Simulation summary

crystal & space group & method & bulk modulus [GPa] \\
\hline
NbRuNiAl & I-4m2 & PET-OMat-S (machine-learned potential) & 196 \\
MgZn2Se3 & P3m1 & PET-OMat-S (machine-learned potential) & 51 \\